Simulation summary

RPBE on r2SCAN geometries run on zirconium (P6_3/mmc, no. 194), Ru_{Zr} defect (remark: not checked against measurements) finished: Ru defect formation energy (reference: elemental bulk Ru) = 0.12 eV
transition-state theory on optB88-vdW//r2SCAN+rVV10 run on methylated amorphous SiO2 as a model for SiOCH, with 2.8 Si–CH3 nm⁻² and 1.4 OH nm⁻², GeH4 adsorbed, 10 Pa gas pressure, 1.45 nm² cell (remark: not checked against measurements; one patch of a glass that a learned potential made; the slab may have a lower form) finished: log10(equilibrium coverage) of the molecularly adsorbed species at 250 °C, as a fraction of sites and with reactions neglected = -6.5
transition-state theory on HSE06-D3(BJ)//r2SCAN+rVV10 run on amorphous Si3N4 with 4.3 NH2 and 4.3 NH per nm², carrying the product of Mo(CO)6 → Mo(CO)5* + CO, reaction Mo(CO)5* + H2 → Mo(CO)4(H2)* + CO, 10 Pa gas pressure, 1.16 nm² cell (remark: not checked against measurements; its edge-sharing tetrahedra may be unusually reactive; one patch of a glass that a learned potential made; the ligand could probably leave far faster unaided; the slab has a lower form) finished: lg(r_net / s⁻¹) per site, competing pathways excluded, T = 150 °C = -9.6, lg(r_net / s⁻¹) per site, competing pathways excluded, T = 250 °C = -6.6, lg(r_net / s⁻¹) per site, competing pathways excluded, T = 350 °C = -4.6, lg(r_net / s⁻¹) per site, competing pathways excluded, T = 450 °C = -3.1
ωB97M-V/SMD//B3LYP-D4 with no outer waters run on aqueous conversion of [CrF4(OH)(H2O)]²⁻ (octahedral, quartet) to [CrF4(OH)]²⁻ (square pyramidal, quartet), reaction balanced with liquid water (remark: not checked against measurements) finished: change in standard Gibbs free energy at 25 °C = 23.3 kJ mol⁻¹
PBEsol run on 3-atom Rh cluster on bare distorted cubic TaN(100), lowest-energy flat-lying configuration (remark: a soft, vacancy-free slab, unlike the real crystal) finished: shortest intracluster Rh–Rh distance = 2.64 Å, closest contact with a surface N atom = 1.93 Å, Bader net charge on the supported cluster (positive = electron-deficient) = -1.06 e, μ_spin(cluster), Hirshfeld = 0.0 μ_B, adhesion energy of the cluster to the support, without cluster relaxation energy (positive = attractive) = 11.60 eV
r2SCAN run on a C dangling bond (backed by three Si) with added F near the interface of SiO2 on the polar faces of 4H-SiC, 0.9 Å into the 4H-SiC from interface 2, the C face, (000-1), of 4H-SiC against SiO2 (remark: one site in one model; the site was built around H, so may be tight; a lower structure may be missing; not checked against measurements) finished: binding energy of F relative to a free F atom (positive if bound), charge state 0 before and after binding = 3.90 eV, energy required to remove the bound F as a free atom when the Fermi level lies at the 4H-SiC valence band maximum (VBM) = 3.90 eV, F binding energy Eb (free-atom reference, positive if bound, EF at 4H-SiC midgap) = 3.90 eV, F removal energy referenced to the free atom at EF = Ev + Eg of 4H-SiC (positive if bound) = 2.74 eV
r2SCAN run on amorphous phase of In-Ga-Zn-O with 1:3:6 cation stoichiometry, Zn atom (bonded to 4 O; 3.21 Å from the defect) at an O vacancy (charge 0; the missing O was bonded to 1 In and 2 Zn; nearest metals Zn at 1.6 Å, Zn at 1.7 Å, In at 1.9 Å, Zn at 3.0 Å and Zn at 3.0 Å) (remark: such values missed their lab check; a learned potential made the glass; the sign means little, as η is near 1) finished: ⁶⁷Zn NMR quadrupolar coupling parameter C_Q = -20.1 MHz, asymmetry parameter of the nuclear quadrupole interaction = 1
r2SCAN on r2SCAN+rVV10 geometries run on clean Ru(0001) surface, N atom (bonded to 2 C and Ta; one of 2 alike) of intact adsorbed Ta(NMe2)5, at a coverage of 0.99/nm² (remark: at best metastable, as a reacted form is lower) finished: ground-state Bader charge of N = -1.23 e, initial-state N 1s CLS range over like atoms (max − min) = 0.26 eV